Formula & Space group & Case & Functional & Remark & Result \\
\hline
CdI$_6$Pb$_2$ & P3m1 & - & HSEsol & - & calculated largest eigenvalue gap in the neighborhood of the Fermi level 2.691 eV; calculated energy gap between occupied and unoccupied states 2.691 eV \\
Ir$_2$Pd & I4/mmm & In$_\text{Pd}$ center, doped with 20% indium and biaxially strained by -0.8% in the (001) plane & GGA-PBEsol & - & cell length a 2.699 angstrom; cell length c 11.87 angstrom; average of the 12 shortest interatomic distances from the doping site 2.780 angstrom; ΔV$_{atom}$/V$_{atom}$ 1.891 % \\
lithium iron arsenide (LiFeAs) & P4/nmm & (100) slab, 9.3 Å thick film & r²SCAN+rVV10 & doubtful & work function φ 4.19 eV \\
BiSbSeTe2 & C2/m & sheet, 2 layers & DFT-LDA & - & EA 4.80 eV \\
Ag$_2$In$_3$(0001) surface & P-3m1 & 11.7 Å thick film & AM05 & doubtful: it includes the strain energy of another functional's geometry & surface energy σ 0.49 J/m^2 \\
NiPt$_3$Si$_4$Ti$_4$ & P-43m & - & PET-OMat-S (machine-learned potential) & - & formation energy from the elements -0.89 eV atom⁻¹ \\
GeNiSi(110) surface & F-43m & 5.9 Å thick film & DFT-LDA & doubtful: it includes the strain energy of another functional's geometry & surface energy σ 1.35 J/m^2 \\
D019 AlMg$_3$ & - & - & CHGNet 0.3.0 (machine-learned potential) & - & volume 20.8 Å³ per atom \\